O interstitial in amorphous In-Ga-Zn-O (In:Ga:Zn = 2:1:2), charge -1, with O bonded to Zn at 1.90 Å, Ga at 1.98 Å, In at 2.20 Å by r²SCAN (remark: a learned potential made the glass) => Bader charge of that O -1.14 e
tetragonal (P42/nmc) phase of Hf0.5Zr0.5O2 doped with Sb on 6.25% of cation sites, with 1.56% of the O sites vacant for charge compensation, no applied stress, one SQS realization with cell contents Hf15Zr15Sb2O63 by GGA-PBEsol (remark: the same calculation in r2SCAN+rVV10 missed its lab check; the tetragonal cell is distorted, and is tetragonal only on average) => mean static relative permittivity at constant strain 38.6, lowest principal low-frequency permittivity at constant strain, electronic plus ionic 24.3, median principal value of the static relative permittivity tensor, constant strain 40.9, maximum principal value of the clamped static dielectric tensor (constant strain) 50.6
an adatom of C on free-standing monolayer 1T-HfS2 by r2SCAN+rVV10 (remark: the same atoms are lower as another defect; not checked against measurements) => binding energy of the free neutral atom to the sheet (positive if bound) 3.20 eV
cubic Mo [Im-3m], self-supporting film (orientation (111), thickness 0.91 nm), thickness of 10 atomic planes by RPBE on rescaled r2SCAN geometries (remark: not checked against measurements) => per-atom excess energy E_exc vs. bulk (0 K) 0.618 eV/atom, excess energy normalized by the nominal surface area at 0 K 2.84 J m-2
amorphous SiOₓ with x = 1.5 (modelled as Si44O66), reaction Si-Si + HF → Si-F + H-Si of one molecule with one Si-Si bond, at one 2.34 Å bond picked as typical, with the attacked Si bonded to 2 O and 2 Si, and the leaving Si to 4 Si at angles of 96°, 97° and 104° to the bond by r2SCAN+rVV10 (remark: the glass is a bond-switching model) => zero-point correction ΔE_ZPE for the intact molecule adjacent to the bond before reaction (vs. isolated molecule and pristine glass) 0.08 eV, ZPE-corrected minus uncorrected reaction energy (both measured from the free gas and the empty glass) 0.03 eV
organosilicate glass (SiCOH) with CH3/Si = 1/3 (Si30C10O55H30 model), reaction Si-CH3 + HCl → Si-Cl + CH4 of one molecule with one Si-CH3 bond, attack at the Si of one SiO3C1 unit, 1.84 Å bond picked for low final-state energy, leaving C attached to 3 H and 1 Si at 111°, 111° and 111° to this bond by rev-vdW-DF2 on r2SCAN+rVV10 geometries (remark: not checked against measurements; the glass is a bond-switching model) => energy of the pre-reaction complex relative to the gas-phase molecule and the bare glass -0.43 eV
a-InGaZnO4 model prepared by cooling at 270 K/ps, Ga atom (bonded to 4 O at 1.82 to 1.88 Å), quenched sample no. 3, free of defects by LAK on r2SCAN geometries (remark: such values missed their lab check; a learned potential made the glass) => nuclear quadrupole coupling constant C_Q of ⁷¹Ga -16.2 MHz
amorphous SiO2 with 4.1 OH per 100 Å² of surface, reaction O-H* + WF6 → O-WF5* + HF, lateral cell area: 1.45 nm² by rev-vdW-DF2//r2SCAN+rVV10 (remark: r2SCAN+rVV10 missed its lab check on barriers; one patch of a glass that a learned potential made; the slab has a lower form) => Ea from the adsorbed state 0.63 eV, transition-state level, with the zero of energy at the separated reactants 0.20 eV
CH3C(O)CHC(CH2)O adsorbed on the Al/Sc-terminated Al3Sc(111) surface by r2SCAN+rVV10//rev-vdW-DF2 (remark: the same calculation in rev-vdW-DF2 missed its lab check) => reaction energy to form it from the gases CH4, H2O and H2 3.87 eV
polar orthorhombic (Pca21) ZrO2 with Ga on 6.25% of the cation sites and F on 3.12% of the anion sites, stress-free, one quasi-random Zr30Ga2O62F2 cell, single domain, axis 1 the long one and 3 along the polarization as counted from fluorite by GGA-PBEsol (remark: not checked against measurements) => second-order elastic constant C11 320 GPa, second-order elastic constant C22 360 GPa, second-order elastic constant C33 367 GPa, second-order elastic constant C23 124 GPa, second-order elastic constant C13 100 GPa, second-order elastic constant C12 122 GPa
gaseous NHF, name: fluorohydridonitrogen by ωB97M-V//ωB97X-D3(BJ) (remark: not checked against measurements; a ground state's spin is unsure) => first adiabatic ionization energy 11.64 eV
oxygen vacancy near the HfO2/Si(001) interface, 4.2 Å into the amorphous HfO2 from interface 2, the lower (001) face of Si against HfO2, at a site bonded to 3 Hf, Fermi level at the VBM of Si, against O2 molecules by r²SCAN (remark: one site in one model; the defect moves or rebonds away from this site; not converged with the cell's size; a lower structure may be missing; not checked against measurements) => E^f (q = +2) 4.12 eV
fluorinated bixbyite In2O3(111) (3.4 bridging F/nm²) after adsorption of 4.5 HF/nm², lateral cell area of 1.78 nm² by rev-vdW-DF2//r2SCAN+rVV10 (remark: a rebuilt layer, which a real surface needn't reach) => shift of the vacuum level from the unmodified surface, relative to the potential deep in the slab 0.42 eV
Ba-doped SrHfO3 perovskite (4 Ba replacing Sr per 8 f.u.), disorder represented by one SQS, zero external stress, Pmm2 space group, a ≤ b ≤ c in pseudocubic notation by r2SCAN+rVV10 (remark: this method missed its lab check) => soft-mode frequency along the a axis 73 cm⁻¹, polar soft-mode frequency ωSM along b 123 cm⁻¹, soft-mode frequency (E ∥ c) 131 cm⁻¹, fraction of the a-axis ionic permittivity due to the soft mode 0.11, soft-mode fraction of the ionic dielectric constant along b 0.18, soft-mode fraction of the ionic dielectric tensor component ε_ion,cc 0.14
gas-phase ion-pair formation e⁻ + SiMe2(OSiMe3)2 → (CH3)3SiOSi(CH3)2OSi(CH2)(CH3)2⁺ (rearranged) + H⁻ + e⁻, parent molecule: octamethyltrisiloxane by r2SCAN-D4//ωB97X-D3(BJ) (remark: not checked against measurements) => thermodynamic energy threshold E_thr at 0 K 9.38 eV
gaseous Hf(NH2)2(NMe2)2, name: diamidobis(dimethylamido)hafnium by binary-encounter-Bethe (BEB) theory on Hartree-Fock orbitals with an ωB97M-V threshold (remark: not checked against measurements; Hartree-Fock's electronic state may differ from DFT's) => electron-impact total ionization cross section (TICS) at 50 eV 23.4 Å², electron-impact total ionization cross section (TICS) at 70 eV 25.0 Å², electron-impact total ionization cross section (TICS) at 100 eV 24.5 Å², electron-impact total ionization cross section (TICS) at 200 eV 19.6 Å², electron-impact total ionization cross section (TICS) at 500 eV 11.6 Å², electron-impact total ionization cross section (TICS) at 1000 eV 7.03 Å²
one O atom on free-standing pristine monolayer h-BN by transition-state theory on HSE06-D3(BJ) on r2SCAN+rVV10 geometries (remark: not checked against measurements; bonds of the sheet break open; the atom probably desorbs more easily than it passes; rough, by a factor of ten or more; no tunnelling) => common logarithm of the rate per second of passage over the barrier through the sheet, from where it lands, at 25 °C -50.2, common logarithm of the rate per second of passage over the barrier through the sheet, from where it lands, at 400 °C -15.0
ClF3 on the Ge(100)-(2×1):H surface, one H on every dimer atom, adsorbed as the whole molecule, 0.78 per square nanometre by ωB97M-V//r2SCAN+rVV10 (remark: not checked against measurements; at best metastable, as a reacted form is lower in r2SCAN+rVV10) => binding energy to the surface (negative if bound) 0.12 eV
wurtzite GaN [P63mc], Ir on Ga's site, charge +2, no free-carrier scattering, 1e20 defects/cm³ by HSE06 (partly with r2SCAN force constants) + T-matrix and Boltzmann transport (remark: the same calculation in r2SCAN missed its lab check on dopants that give free carriers; the defect's scattering is probably a little low; from a small supercell, whose images affect the defect strongly) => phonon thermal conductivity normal to the c-axis at 300 K 89.5 W/(m K), phonon thermal conductivity parallel to the c-axis at T = 300 K 82.4 W/(m K)
the aqueous cleavage of the Si-O bond of Si(OSiH3)2F-OSiH3 (a cluster model of SiO2) by HCl, 3 further explicit waters, etchant at 1 mol/L, its parts already together, associative path by LC-ωPBE-D3(BJ)/SMD//B3LYP-D4 (remark: this method missed its lab check; the change with temperature is unreliable) => lg(k/s⁻¹) per bond from Eyring theory at 80 °C and c(preassociated etchant) = 1 mol/L -1.6
Hacac adsorbed on Si-terminated IrSi(011) (axes b < a < c), Hacac: acetylacetone (enol) by detailed balance with unit sticking on r2SCAN+rVV10//rev-vdW-DF2 (remark: the same calculation in rev-vdW-DF2 missed its lab check on binding energies) => lg(k_des/s⁻¹) at T = 200 °C -2.9, lg(k_des/s⁻¹) at T = 300 °C 0.9, lg(k_des/s⁻¹) at T = 400 °C 3.6
O vacancy near the interface of Hf0.5Zr0.5O2 on SiO2 on Si(001), 0.4 Å into the amorphous SiO2 from interface 3, the second interface of SiO2 with Hf0.5Zr0.5O2, at a site bonded to 1 Hf + 1 Si + 1 Zr by HSE06 (remark: one site in one model; a metastable level; not converged with the cell's size; this method missed its lab check; includes rebonding) => defect level for the vertical transition from charge +2 to +1, measured from the silicon valence band edge 1.84 eV, structural relaxation energy after vertical charging, q = +2 to q = +1 0.97 eV, total mass-weighted displacement, +2/+1 7.4 amu^½ Å
the gas-phase dissociative electron attachment e⁻ + CuCl(py) → CuCl⁻ + pyridine, py: pyridine by ωB97M-V//ωB97X-D3(BJ) (remark: not checked against measurements) => thermodynamic energy threshold E_thr at 0 K 0.56 eV
W(NtBu)2(NMe2)2 adsorbed on Ru(0001), with a quarter layer of O in hcp hollows (2×2), adsorbed as the whole molecule, 0.57 per square nanometre by r2SCAN+rVV10 (remark: not checked against measurements) => binding energy to the surface (negative if bound) -3.25 eV